Calculations on rhombohedral ordered Rb2S0.5Se0.5 (space group No. 166) with r2SCAN+rVV10 yield a K0 of 18 GPa.
With B1WC, we obtain for tetragonal CaMgTe2 (space group No. 123) (remark: doubtful: it includes the strain energy of another functional's geometry) an alloy formation enthalpy from the Fm-3m parent compounds CaTe and MgTe of 50.99 meV atom⁻¹.